Simulation summary

When L12 AgPt3 in Pm-3m, cubic is calculated with r²SCAN, the mass density is 18.42 g cm⁻³, the decomposition energy (negative if stable) is 44 meV atom⁻¹, the cohesive energy is 4.97 eV atom⁻¹ and the DOS at EF is 0.81 per eV per atom.
We ran r²SCAN on RaNa2 in I4/mmm, tetragonal and found that its mass density is 2.99 g cm⁻³, its decomposition energy (negative if stable) is 34 meV atom⁻¹, its cohesive energy is 1.19 eV atom⁻¹ and its DOS at EF is 0.71 per eV per atom.
When InBaPF in R-3m, rhombohedral is calculated with r²SCAN, the mass density is 5.00 g cm⁻³, the decomposition energy (negative if stable) is 20 meV atom⁻¹ and the cohesive energy is 4.21 eV atom⁻¹.
When NaCl-type barium polonide is calculated with r²SCAN+rVV10, the mass density is 6.30 g cm⁻³, the decomposition energy (negative if stable) is -278 meV atom⁻¹ and the cohesive energy is 4.20 eV atom⁻¹. In experiments on BaPo (Fm-3m), the density is 6.3 g/cm³ (halite type).